{"formula": "Pd₃Ga₇", "sg": "Im-3m, #229", "xc": "DFT-PBEsol", "formation energy [eV per atom]": -0.45}